Pb4SSe3 (P-1), Sb substituting for S, 1 in 4 by r2SCAN => unit-cell edge length a 4.341 Å, b lattice parameter 7.531 Å, unit-cell edge length c 7.535 Å, doped-site bond distance d$_{avg}$, averaged over the 6 nearest neighbours 3.104 Å, change in cell volume per atom 1.040 %